DFT results

| formula | system | theory | r(O–H) (newly formed bond, product) [Å] |
|---|---|---|---|
| α-cristobalite SiO2(101) with 4.9 single silanols per nm² | etch step (*CH2)2(*O)SiF + H(g) → (*CH2)2SiF• + *OH (H• breaking the Si-O back bond, from the O side; CH2 in place of two of the site's O neighbours), 1.63 nm² cell | r²SCAN+rVV10 | 0.97 |